DFT results

With r2SCAN+rVV10, we obtain for polar orthorhombic Hf0.5Zr0.5O2 (space group 29) with cation-site Y at 12.5% and compensating O vacancies on 3.12% of the O sublattice ((001) film, 0% biaxial strain, Hf14Zr14Y4O62 SQS cell, single domain, axis 1 = long axis, axis 3 ∥ P (fluorite reference)) (remark: not checked against measurements) a piezoelectric coefficient e33 of -0.76 C m⁻², a piezoelectric coefficient e31 of -0.03 C m⁻², a piezoelectric coefficient e32 of -1.12 C m⁻², a piezoelectric coefficient e15 of 0.21 C m⁻² and a piezoelectric coefficient e24 of 0.70 C m⁻².

Calculations on O-site P in wurtzite zinc oxide (charge 0, 1 unpaired e⁻, defect conc. 1E20/cm³) with PBEsol (partly with r2SCAN force constants) + T-matrix and Boltzmann transport (remark: the same calculation in r2SCAN missed its lab check; leaves out scattering by the defect's spin or reorientation; the change in the bonds probably reaches beyond the atoms calculated; the longest shear waves are probably too slow; sensitive to a small gap between the defect's levels) yield an average phonon-defect scattering rate at 0.5 THz due to the mass difference only of 0.00065 ns⁻¹ and an average phonon-defect scattering rate at 1 THz due to the mass difference only of 0.0096 ns⁻¹.

With LAK on r2SCAN geometries, we obtain for an In atom (neighbours O at 2.11, 2.12, 2.13 and 2.23 Å; nearest metal Ga at 3.09 Å; 1.96 Å from the defect) with the most spin in its sphere at an O vacancy (charge +1; the missing O was bonded to 1 In, 2 Ga and 1 Zn; nearest metals In at 2.0 Å, Ga at 2.0 Å, Zn at 2.5 Å, Ga at 2.5 Å and Ga at 3.5 Å) in amorphous In-Ga-Zn-O (In:Ga:Zn = 3:2:1) (remark: a learned potential made the glass; this form is never the stable one in HSE06) a s-projected atomic spin population (PAW sphere) of 0.058 electrons, a p-orbital spin population in the atom's PAW sphere of 0.078 electrons and a local d spin magnetization in the PAW sphere of 0.009 electrons.

Calculations on the gas-phase reaction AlMeCl2(PMe3) → AlMeCl2 + PMe3 with CCSD(T)//PBE0-D3(BJ) yield a bond dissociation energy at 298 K (as an enthalpy) of 121.3 kJ/mol.

Calculations on In-site Sn in cubic indium arsenide [F-43m] (+1 charge state, 1 × 10²⁰ defects per cm³, excluding phonon scattering by free carriers) with r2SCAN + T-matrix and Boltzmann transport (remark: this method missed its lab check on dopants that give free carriers; the defect's scattering is probably a little low; the host's gap nearly or wholly closes in this functional) yield a mean defect-induced phonon scattering rate at 0.5 THz of 0.0062 ns⁻¹, a mean defect-induced phonon scattering rate at 1 THz of 0.20 ns⁻¹, a mean defect-induced phonon scattering rate at 1.5 THz of 8.9 ns⁻¹ and a mean defect-induced phonon scattering rate at 2 THz of 12 ns⁻¹.

Calculations on the reaction SiCH3* + H* → CH4* + Si* on Si-terminated C49-TiSi2(021) (axes a < c < b) with harmonic transition-state theory on RPBE//rev-vdW-DF2 yield a log10 k_fwd (s⁻¹ per site, unit coverages) at 200 °C of -7.7, a log10 k_fwd (s⁻¹ per site, unit coverages) at 300 °C of -4.0, a log10 k_fwd (s⁻¹ per site, unit coverages) at 400 °C of -1.4 and a log10 of the reverse rate constant in s⁻¹ at 300 °C, per site at unit coverages of -3.1.

Calculations on a Ga atom (neighbours O at 1.85, 1.87, 1.89 and 1.95 Å; nearest metal Zn at 3.12 Å; 3.78 Å from the defect) at an O vacancy (charge +2; the missing O was bonded to 3 In and 1 Ga; nearest metals In at 2.2 Å, Ga at 2.2 Å, In at 2.4 Å, In at 2.9 Å and Zn at 3.5 Å) in amorphous InGaZnO4 (a-InGaZnO4) with DFT-r2SCAN (remark: not checked against measurements; a learned potential made the glass; without the cell's charged background, about 0.2 eV higher per unit of positive charge; with the core hole its sign may differ) yield a Ga 1s binding energy shift in the initial-state approximation, relative to the Ga mean in the pristine film of 0.90 eV and a Ga 1s binding energy shift without final-state effects, relative to the same atom in the absence of the defect of 0.43 eV.

With ωB97M-V//ωB97X-D3(BJ), we obtain for the gas-phase reaction RuCp2 + SiH(NH2)3 → RuHCp + Si(NH2)3(cyclo[CHCHCHCHCH]) (second reactant: a molecular model of a hydride on nitride; surface modeled: silicon nitride) (remark: not checked against measurements; the saddle lies below the separated products; another of the model's groups binds in the highest saddle, which may lie too low) an activation enthalpy ΔH‡ at 298 K for the singlet pathway from isolated reactants of 214.3 kJ/mol.

Calculations on the reaction Mo(PhEt)2 → C16H19Mo* + H* (by C-H scission, on the surface's metal atoms; Mo(PhEt)2 = bis(ethylbenzene)molybdenum) at a full inhibitor layer of bis(dimethylamino)dimethylsilane (bound by SiMe2(NMe2)2 → SiC4H12N* + C2H6N*; 1.1 per nm²) on bare TiN(100) slab (1.78 nm² supercell, gas pressure 10 Pa) with transition-state theory on r2SCAN+rVV10 (remark: not checked against measurements; a structure isn't fully relaxed; assumes that the H is carried off; with estimated vibrations) yield a log10(net TOF / s⁻¹) at 150 °C, without competing reactions of -13.2, a log10(net TOF / s⁻¹) at 250 °C, without competing reactions of -11.1 and a log10(net TOF / s⁻¹) at 350 °C, without competing reactions of -9.6.

Calculations on the aqueous oxidation of the Si-H bond of Si(OH)-H on an edge of a ten-atom cage cut from silicon and capped with H, as on a (100) face (a cluster model of silicon) by peracetic acid (multistep oxidation in 1 M etchant with 3 extra explicit solvent waters) with ωB97M-V/SMD//B3LYP-D4 (remark: this method missed its lab check) yield a largest free energy barrier at 25 °C measured from the reactants or any preceding minimum of 96.2 kJ/mol, a log10(k_Eyring/s⁻¹) per bond at 25 °C with 1 mol/L etchant of -4.1 and a log10 of the bimolecular Eyring rate constant per bond (L mol⁻¹ s⁻¹, 25 °C, dilute limit) of -4.1.

Calculations on the etch step (*Si)3Si• + CH3Cl(g) → (*Si)3SiCl + CH3(g) (the dangling bond taking Cl from CH3Cl) on Si(111) surface with each topmost Si atom bonded to one H atom (in-plane cell area of 1.15 nm²) with r2SCAN+rVV10 (remark: its k-points omit Γ, so the gap may be too wide) yield a lowest unoccupied energy level of the slab relative to vacuum after the reaction step and removal of any gaseous product of -3.83 eV.

Calculations on an O atom (bonded to 3 Ga at 1.86 to 1.89 Å) in amorphous In-Ga-Zn-O (In:Ga:Zn = 1:3:2) (undefected host, quenched structure no. 5) with HSE06 on r2SCAN geometries (remark: such values missed their lab check; a learned potential made the glass) yield a ¹⁷O C_Q of 6.40 MHz.

With r2SCAN+SOC, we obtain for lutetium copper arsenide (LuCuAs2) [P4/nmm] (r2SCAN lattice parameters and atomic positions) a vF (Fermi-surface average) of 11.7 ×10⁵ m/s.

Calculations on monoclinic (P21/c) HfO2 where La and Ti occupy 12.5% and 6.25% of the cation sites and compensating vacancies occupy 3.12% of the O sites (fully relaxed Hf26La4Ti2O62 supercell, one special quasi-random structure) with HSE06 on r2SCAN+rVV10 geometries (remark: not checked against measurements; the polar phase is strongly distorted) yield a HOMO energy relative to the polar Pca2_1 phase, anion-aligned of 0.17 eV and a conduction band minimum relative to that of the polar Pca21 phase (aligned at the anions) of 0.13 eV.

With r2SCAN-D4//ωB97X-D3(BJ), we obtain for the gas-phase reaction Al(CH3)3 + Si(OH)3(Si(OH)3) → Al(Si(OH)3)(CH3)2 + Si(OH)3(CH3) (second reactant: a molecular model of an oxygen vacancy, which is an Si-Si bond; surface modeled: silica) (remark: not checked against measurements; another of the model's groups binds in the highest saddle, which may lie too low) a relative enthalpy ΔH of the singlet TS in step 1 of 2 at 298 K (separated reactants as zero) of 19.1 kJ/mol.

Calculations on single Ir adatom on a free-standing pristine GaSe monolayer with HSE06+rVV10 on r2SCAN+rVV10 geometries (remark: not checked against measurements; may not be converged; a trap on the path costs more to leave; assumes that the spin changes freely; this method shows no barrier at that structure) yield a through-plane migration barrier across the sheet from the landing site of -0.08 eV.

With r2SCAN+rVV10, we obtain for the reaction Si-CH3 + HCl → Si-Cl + CH4 of one molecule with one Si-CH3 bond in amorphous carbon-doped silicon oxide (SiCOH) with a methyl/Si molar ratio of one third (represented by Si30C10O55H30) (attack at the Si of one SiO3C1 unit, 1.84 Å bond picked for low saddle-point energy, leaving C attached to 3 H and 1 Si at 111°, 111° and 111° to this bond) (remark: this method missed its lab check on reaction energies; the glass is a bond-switching model) a reaction energy (relative to the gas-phase molecule and pristine glass, by-product in the gas phase, negative if exothermic) of -1.02 eV.

With DFT-HSE06, we obtain for W in an interstitial position in zinc-blende boron phosphide (remark: a lower state may be missing; spin-orbit coupling matters here, and is left out; less sure for a partly filled d or f shell; this method missed its lab check) a charge-state transition level (0/+) referenced to the VBM of 0.75 eV and a charge-state transition level (0/+) under the CBM of 1.21 eV.

With HSE06 (relaxed in HSE06), we obtain for an O2 molecule at an interstitial site in amorphous InGaZnO with an In:Ga:Zn ratio of 3:1:2 (site next to a void, relaxing at q = 0 to triplet O2 with no O–metal bonds) (remark: a learned potential made the glass; not checked against measurements, and a related check on crystals missed; one site in one model) a correlation energy U including structural relaxation of 0.49 eV.

With PBE0-D3(BJ)//ωB97X-D3(BJ), we obtain for the gas-phase dissociative ionization e⁻ + CoCp → Co + Cp⁺ + 2 e⁻ (remark: not checked against measurements) a 0 K thermochemical threshold energy of 11.07 eV.

Calculations on the reaction SiH3* + H* → SiH2* + H2(g) (elimination from an adsorbed fragment; the group's H leaves with the other site's H) at the two atoms of one dimer (Ge-SiH3 and Ge-H) on otherwise H-covered Ge(001)-2×1 (2.56 nm² cell) with RPBE//r2SCAN+rVV10 (remark: not checked against measurements; a spin crossing wasn't calculated) yield an energy barrier of 2.14 eV and an energetic span δE, max(Ej − Ei) with state j after state i, desorption included of 2.14 eV.

Calculations on the reaction CH3CH* + O* → CH3C* + OH* on Ir(211) with optB88-vdW//rev-vdW-DF2 (remark: the same calculation in rev-vdW-DF2 missed its lab check) yield a transition-state energy relative to the separately adsorbed reactants of 1.80 eV.

Calculations on SiF2* → SiF* + F* on Co/Si-terminated CoSi(100) with RPBE//rev-vdW-DF2 (remark: not checked against measurements) yield a ΔrE for separately adsorbed species of 0.63 eV.

Calculations on HI adsorbed on hydroxylated monoclinic HfO2(-111) with 2.3 × 10¹⁴ terminal and 2.3 × 10¹⁴ bridging OH per cm² (molecular adsorbate, areal density 0.76 nm⁻²) with r2SCAN+rVV10 (remark: at best metastable, as a reacted form is lower in r2SCAN+rVV10) yield a surface deformation energy of 0.06 eV, an E_def(adsorbate) of 0.00 eV, an interaction energy (E_int) of the distorted fragments, adsorbate and surface of -0.62 eV, a non-local van der Waals contribution to the adsorption energy of -0.22 eV, a ΔE_ZPE on adsorption of 0.05 eV and a highest adsorbate harmonic frequency of 2224 cm⁻¹.

With r2SCAN+rVV10, we obtain for the polar Pca2₁ phase of HfO2 with 3.12 cat.% V and N on 1.56% of anion sites (fully relaxed Hf31VO63N supercell, one special quasi-random structure) (remark: not checked against measurements) a bulk modulus (Voigt–Reuss–Hill average) of 205 GPa and a shear modulus (Voigt–Reuss–Hill average) of 114 GPa.

Calculations on an isolated W adatom on a pseudomorphic Nb monolayer on Mo(110) with RPBE (remark: the same calculation in r2SCAN+rVV10 missed its lab check on metal adatoms; the added element's arrangement is assumed) yield an adatom binding energy relative to the free atom (negative = bound) of -5.131 eV.

Calculations on an O atom (bonded to 4 Zn; 3.30 Å from the defect) at an O vacancy holding one H (charge -1; as H on metal; the missing O was bonded to 4 Zn; nearest metals Zn at 1.8 Å, Zn at 1.9 Å, Zn at 2.1 Å, Zn at 2.7 Å and Zn at 3.1 Å) in amorphous In-Zn-O with In:Zn = 1:5 with LAK on r2SCAN geometries (remark: such values missed their lab check; a learned potential made the glass; it may ionize in a larger cell; metals trap two of the electrons, and in HSE06 such forms are almost never as stable as charge +1) yield a ¹⁷O C_Q of 1.87 MHz.

With r2SCAN+rVV10, we obtain for RuO4 adsorbed on a full inhibitor layer of ethanethiol (bound by EtSH → C2H5S* + ½ H2; 6.1 per nm²) on bare Cu(111) slab (supercell area of 1.48 nm²) (remark: the adsorbed precursor is ionized, so this holds only at about one per cell) a nearest-neighbor distance from the molecule's O to inhibitor H of 2.44 Å, a precursor Ru height above the top non-hydrogen atom of the undisturbed layer of 2.3 Å and a Bader charge of the adsorbate of -0.60 e.

With r2SCAN-D4//ωB97X-D3(BJ), we obtain for dissociative ionization of gaseous SnF3I into SnF2I + F⁺ + 2 e⁻ by electron impact (remark: not checked against measurements) a 0 K thermochemical threshold energy of 21.98 eV.

With PBE0-D3(BJ)//ωB97X-D3(BJ), we obtain for the gas-phase dissociation LaCl2(OMe) → LaCl(OMe) + Cl (remark: not checked against measurements) a dissociation energy at 0 K of 5.23 eV.

Calculations on an O vacancy with added N near the interface of amorphous HfO2 on amorphous In2O3 (5.4 Å into the amorphous HfO2 from interface 1) with HISS (remark: one site in one model; one charge is only metastable; includes a wider rearrangement of the stack; the same calculation in HSE06 missed its lab check) yield a (+1/0) charge transition level above the VBM of amorphous In2O3 of 3.00 eV.

With B3LYP-D4/C-PCM, we obtain for the aqueous cleavage of the Si-O bond of SiF3-OSiH3 (a cluster model of SiO2) by OH⁻ (3 further explicit waters, etchant at 1 mol/L, associative path) (remark: this method missed its lab check) a free energy difference at 25 °C between the two points that fix the ωB97M-V barrier (upper minus lower) of 66.0 kJ/mol.